Q: What does HSE06 give for self-trapped holes (a peroxide at charge +2) in amorphous InGaZnO4 of low density (4.75 g/cm³) (on atoms within a few Å of an O site at the top of the valence band, originally bonded to Zn at 1.92 Å, Zn at 1.94 Å, In at 2.12 Å) (remark: a learned potential made the glass; not checked against measurements, and a related check on crystals missed; one site in one model; includes a lasting rearrangement of the glass)?
A: The transition level below conduction band (+2/0) is 1.79 eV and the transition level above valence band (+2/0) is 0.78 eV.